* elemental tantalum (space group Im-3m), P interstitial, P at its preferred site, with 6 Ta in its coordination shell: r²SCAN partial charge on phosphorus from Bader analysis -1.67 e, Bader atomic volume of phosphorus 16.5 Å^3
* association equilibrium [Ru(C6H4O2)2(H2O)2]⁻ + C6H4O2²⁻ ⇌ [Ru(C6H4O2)3]³⁻ + 2 H2O in water, ligand, in any protonation state: catecholate: r2SCAN-D4/SMD//B3LYP-D4 with no outer waters (remark: the same calculation in ωB97M-V/SMD missed its lab check; the method's mean absolute error on like measurements is 10.1 log units) common logarithm of the equilibrium binding constant at 25 °C 19.7
* aqueous reaction of HF2⁻ and NH4⁺ with Si(NHSiH3)2(NH2)-NHSiH3 (a model cluster for Si3N4) that breaks the Si–N bond, explicit solvation by 3 extra waters, 1 molar etchant in preassociated form, associative channel: PBE0-D3(BJ)/SMD//B3LYP-D4 (remark: this method missed its lab check) Gibbs energy ΔG at 25 °C of the third intermediate (an adduct) referenced to infinitely separated reactants 0.3 kJ/mol, relative Gibbs energy of TS4 (Si-N bond breaking, 25 °C, separated reactants set to zero) 11.8 kJ/mol, relative Gibbs energy of the post-reaction complex (25 °C, separated reactants as zero) -38.9 kJ/mol
* OH-terminated m-HfO2(-111) (terminal OH: 2.3 nm⁻², bridging OH: 2.3 nm⁻²), C atom (in C5H12CuSi; bonded to H, C, Si and Cu) of the adsorbed product of the step O-H* + Cu(hfac)(vtms) → O-Cu(vtms)* + Hhfac (vtms = vinyltrimethylsilane), adsorbate coverage of 0.76 per nm²: HSE06 ΔSCF on r2SCAN+rVV10 geometries (remark: its lab check passed, but had no case like this; the product may have lower forms; less sure, as electrons probably drifted into a level that the hole pulls down) C 1s binding energy (referenced to the vacuum level of the adsorbate-free surface, calibrated to one measured line) 289.50 eV
* an As dangling bond (backed by one Al, one Ga and one In) near the interface of Al2O3 on As-terminated In0.5Ga0.5As(001), 1.1 Å into the In0.5Ga0.5As from interface 1, the upper As-terminated (001) face of In0.5Ga0.5As against Al2O3, total charge 0, reaction: As-H + H2O → As-OH + H2: HISS + transition-state theory with a kT/h prefactor (remark: one path at one site in one model; an end point may not be fully relaxed; may include a change elsewhere in the stack; more than one step, with one saddle converged; not checked against measurements) log10 kf (kf in s⁻¹, ZPE-corrected) at 125 °C -10.2, log10 kf (kf in s⁻¹, ZPE-corrected) at 400 °C -0.5
* O vacancy with added NH near the interface of nitrided SiO2 on the polar faces of 4H-SiC, d = 0.9 Å into nitrided a-SiO2, interface 1 (4H-SiC Si face, (0001)): r²SCAN (remark: one site in one model; a metastable level in HSE06; the passivant doesn't stay bonded at the defect; the same calculation in HSE06 missed its lab check) thermodynamic transition level ε(-1/-2) relative to the 4H-SiC valence band maximum 2.08 eV
* hafnium zirconate (space group Pc), F-on-O substitution complexed with a Ga-on-Hf substitution, polar orthorhombic phase, Hf and Zr in alternate (001) planes, charge -1, spin 1/2, on the O site with 2 Hf and 1 Zr at a mean 2.11 Å, about C1 symmetry, nucleus: Ga with 3 O at 1.97 to 2.00 Å, part of the defect and with the most spin: HSE (remark: this charge is never the stable one; the isotropic part lacks core polarization) Fermi contact term for ⁶⁹Ga 7521 MHz, axial hyperfine coupling constant b of ⁶⁹Ga (with A∥ = a + 2b) 45.3 MHz
* 4H-carborundum, Ti-on-Si substitution complexed with the O interstitial, 4H polytype, charge +1, spin 1/2, on the quasi-cubic site of Si, about Cs symmetry, nucleus: C with 1 O at 1.37 Å, 2 Si at 1.84 Å and 1 Ti at 2.35 Å, with the most spin: PBEsol on HSE06 geometries isotropic ¹³C hyperfine coupling constant 35.8 MHz, axial component b of the carbon-13 hyperfine tensor (A∥ = a + 2b) 40.3 MHz, net unpaired spin inside the atomic Voronoi polyhedron 0.406 electrons
* initially bare Rh(111), after adsorbing 5.4 S per nm², reaction S(g) → S(surface), 0.75 nm² cell: rev-vdW-DF2//r2SCAN+rVV10 (remark: r2SCAN+rVV10 missed its lab check; r2SCAN+rVV10's magnetism here may be an artefact) average reaction energy from zero to this coverage -5.51 eV
* gaseous V(SMe)4, name: tetrakis(methanethiolato)vanadium: r2SCAN-D4//ωB97X-D3(BJ) (remark: not checked against measurements) VEA 1.35 eV, adiabatic electron affinity 1.89 eV, VDE (anion) 2.12 eV
* non-crystalline In-Ga oxide of metal composition In:Ga = 1:1, Ga atom (bonded to 6 O; to 5 O without the defect; 2.32 Å from the defect) at interstitial H (charge -1; as a hydroxyl; nearest metals Ga at 2.3 Å, In at 2.6 Å, In at 2.7 Å, Ga at 2.7 Å and Ga at 2.7 Å): r²SCAN (remark: not checked against measurements; a learned potential made the glass; metals trap two of the electrons, and in HSE06 such forms are almost never as stable as charge +1; includes a lasting rearrangement of the glass; without the cell's charged background, about 0.2 eV higher per unit of positive charge; with the core hole its sign may differ) initial-state Ga 1s core-level shift (CLS) from the mean Ga binding energy in the defect-free film -0.39 eV, initial-state Ga 1s core-level shift (CLS) from the same atom's binding energy in the pristine structure -0.26 eV
* MoSi2, step along [001] on the (110) surface, C11b structure, unreconstructed, one layer high: r2SCAN+rVV10 on rescaled PBEsol geometries (remark: not checked against measurements; fitted to a few narrow terraces) A in the step energy per length β(w) = β0 + A/w² (w = terrace width) 671 meV Å
* copper (space group Fm-3m), pair of substitutional Zn and Cl atoms on the Cu sublattice, supercell of 108 sites, relaxed pair distance 5.13 Å, unrelaxed 5.05 Å, 1 shared host neighbour: r²SCAN V_rel(pair) − ΣV_rel(isolated defects) -0.1 Å^3, max. displacement of a matrix atom 0.09 Å, partial charge on zinc from Bader analysis 0.29 e, nearest Zn–Cu separation 2.49 Å, off-center displacement of Zn 0.03 Å, partial charge on chlorine from Bader analysis -0.61 e
* germanium, C at a substitutional site complexed with S at a substitutional site, at the measured lattice, charge +1, spin 1/2, about C3v symmetry, nucleus: Ge with 1 C at 2.00 Å and 3 Ge at 2.46 to 2.50 Å, 2.0 Å from the atom with the most spin, mean of 3 alike: DD-PBE0 on HSE06 geometries (remark: the isotropic part lacks core polarization) isotropic component of the germanium-73 hyperfine tensor 7.78 MHz, ⁷³Ge axial hyperfine parameter b (defined by A∥ = a + 2b) -0.27 MHz
* aluminium nitride, Zr-on-Al substitution complexed with a N monovacancy, charge +1, spin 1/2, about Cs symmetry, nucleus: Zr with 4 N at 2.04 to 2.79 Å, part of the defect and with the most spin: DD-PBE0 on HSE06 geometries net unpaired spin inside the atomic Voronoi polyhedron 0.455 electrons
* cubic (zinc blende) Al0.67Sc0.33N with 8.33% cation substitution by Si and 8.33% anion substitution by C, zero external stress, random alloy modelled by one Al28Sc16Si4C4N44 SQS: r2SCAN+rVV10 (remark: not checked against measurements) relative energy with respect to the wurtzite phase 104.6 meV per formula unit